Calculations on the monocation [Fe(SO₃)(H₂O)₅]⁺ in water solution (octahedral, sextet, ligand bound by 1 O; ligand, in any protonation state: sulfite) with B3LYP-D4/C-PCM with no outer waters yield a bond length from Fe to the ligand's O of 1.865 Å, a shortest bond length from Fe to water of 2.063 Å and a longest bond length from Fe to water of 2.130 Å.